PBE predicts that titanium in Im-3m (remark: doubtful: the cell is unstable against strain in DFT) has an elastic constant C11 of 92.29 GPa, an elastic constant C12 of 113.8 GPa and an elastic constant C44 of 41.01 GPa.
MACE-MPA-0 (machine-learned potential) gives Sc4BN5 in R-3m an elastic constant C11 of 307.5 GPa, an elastic constant C12 of 227.1 GPa, an elastic constant C13 of 103.9 GPa, an elastic constant C33 of 439.6 GPa and an elastic constant C44 of 102.0 GPa.